Calculated properties

| Formula | Space group | System | Theory | Remark | Result |
|---|---|---|---|---|---|
| Mn3Fe4(PO4)6 | P-1 | - | r2SCAN+U | - | shear modulus 54.5 GPa; Young's modulus 142 GPa |
| Y3Zr2N4 | C2/m | - | r2SCAN | - | bulk modulus 160 GPa |
| HfSe2 | P-3m1 | - | strained cells' stresses (r2SCAN+rVV10) | - | longitudinal modulus, as AMSET was given it 68 GPa |
| HfZr3N2 | P-3m1 | - | r2SCAN | - | density 8.24 g/cm³; energy above competing phases 30 meV/atom; cohesive energy 6.86 eV/atom; states at Fermi level 0.68 per eV per atom |
| CdGa4As4S | R3m | - | HSE06 | - | calculated band gap 1.18 eV |
| Nb2Se3 | P21/m | - | G₀W₀@r2SCAN | - | lifetime of electrons at 2 eV by G0W0 4.4 fs; inelastic mean free path of electrons at 2 eV by G0W0 1.0 nm; inelastic mean free path of electrons at 5 eV by G0W0 0.5 nm; lifetime of holes at 2 eV by G0W0 6.1 fs; inelastic mean free path of holes at 2 eV by G0W0 1.9 nm |
| Ba2Cu3O7Tm | Pmmm | - | r2SCAN | 4f moments left out | net magnetic moment 0.00 μB per atom |
| Cd2MgO3 | P-3m1 | temperature: 300 | Boltzmann equation in r2SCAN | - | mean lattice thermal conductivity in r2SCAN at 300 K 6.35 W/(m K); lattice thermal conductivity in its worst direction at 300 K by the Boltzmann equation in r2SCAN 5.97 W/(m K); ratio of the best direction's lattice thermal conductivity to the worst's at 300 K by the Boltzmann equation in r2SCAN 1.10; mean width of the phonons, as a share of their frequency, at 300 K by the Boltzmann equation in r2SCAN 3.47 %; share of the lattice thermal conductivity that is tunnelling between modes at 300 K by the Boltzmann equation in r2SCAN 6.71 % |
| RhSnY | P-62m | - | r2SCAN | - | net magnetic moment 0.00 μB per atom |
| Bi2CaNa | P4/mmm | - | r2SCAN | - | formation energy -0.65 eV per atom |
| Fe2Pd | Fd-3m | - | phonons alone in PBEsol, with the spins held in order, at 300 K | - | phonon-limited mean free path of electrons at 300 K 14.7 nm; phonon-limited resistivity at 300 K 9.67 μΩ cm |
| Cu3Te8Zr3 (0001) surface | R-3m | - | r2SCAN | - | surface energy 0.14 J/m² |
| Ga4GeBi2Te | I-42m | (110) surface | r2SCAN+rVV10 | - | surface energy 0.59 J/m² |
| GaSiO3 | I41/a | - | r2SCANh | - | net magnetic moment 0.00 μB per atom |
| HgRb2SnTe4 | I-42m | - | AMSET without the carriers' screening of phonons (r2SCAN's bands fitted to HSE06's, with spin-orbit coupling) | - | mobility of holes at 600 K by AMSET 5 cm²/(V s); peak power factor with holes at 600 K by AMSET 5.6 μW/(cm K²); Seebeck coefficient with 10¹⁹ holes per cm³ at 600 K by AMSET 428 μV/K; peak figure of merit with holes at 600 K for an assumed lattice 0.28; mobility of holes at 600 K by AMSET along the second-best axis 5 cm²/(V s); rate at which polar phonons scatter holes in the pure crystal at 600 K 266.3 per ps |
| Ti3TaN | Pm | - | r2SCAN | - | density 7.63 g/cm³; energy above competing phases 79 meV/atom; cohesive energy 6.14 eV/atom; states at Fermi level 0.58 per eV per atom |